DFT results

## Ir(111), with a quarter layer of O in fcc hollows (2×2), after adsorbing 3.9 Cl per nm², 1.02 nm^2 surface supercell
r²SCAN+rVV10 results
remark: from a provisional projection
mean Cl-Ir ICOHP for added Cl bonded to 1 Ir: -3.48 eV
average Cl–Ir ICOBI of added Cl atoms coordinated to 1 Ir: 0.52